First-principles data

PrBiTe (praseodymium bismuth telluride) (#129); r2SCAN meta-GGA; average volume per atom 32 Å³ per atom